Simulation summary

crystal; symmetry; system; method; result
K2ZrTaO6; Fm-3m; -; HSEsol; "density of states within about 0.2 eV of the Fermi level 0.426 states/eV per atom; shear modulus (Hill average) 102.0 GPa; Young's modulus (Hill average) 257.7 GPa; elastic constant C11 399.2 GPa; elastic constant C12 72.60 GPa; elastic constant C44 73.69 GPa"
Fe2Co4Pd; R3m; -; TM; net moment 1.8 μB/atom
NbSn4S6Se4; P3m1; +3.6% shear strain between [11-20] and [1-100]; r2SCAN+D3(BJ); "density of states within about 0.4 eV of the Fermi level 0.172 states/eV per atom; energy relative to the unstrained cell 4.689 meV/atom; shear stress 1.768 GPa"
PdS (palladium sulfide); P63/mmc; -; DFT-LDA; density of states within about 0.2 eV of the Fermi level 0.487 states/eV per atom
RhNiCu3Al5; P4mm; -; MACE-MPA-0 (machine-learned potential); volume 13 Å³/atom
tetragonal lead(II) oxide; -; under +4.5% shear between [100] and [001]; r2SCAN+rVV10; mean electron mass 0.33 m_e
AlW3; Immm; -; LAK; "density of states within about 0.2 eV of the Fermi level 0.576 states/eV per atom; mean Fermi velocity 4.410 10⁵ m/s"
w-aluminum nitride; -; under +4.5% shear between [1-100] and [11-20]; HSE06 hybrid DFT; "mean distance to the nearest neighbour 1.878 Å; shortest distance from N to its first shell of neighbours 1.878 Å; longest distance from N to its first shell of neighbours 1.898 Å"